Computed values

## amorphous InGaZnO4 of low density (5.53 g/cm³), Zn atom (bonded to 4 O; 3.24 Å from the defect) at interstitial H (charge -1; as a hydroxyl; nearest metals Ga at 2.2 Å, Zn at 2.4 Å, In at 2.7 Å, Ga at 2.8 Å and Zn at 2.9 Å)
HSE06 on r2SCAN geometries results
remark: such values missed their lab check; a learned potential made the glass; metals trap two of the electrons, and in HSE06 such forms are almost never as stable as charge +1; includes a lasting rearrangement of the glass
⁶⁷Zn quadrupole coupling C_Q (eQV_zz/h): -22.2 MHz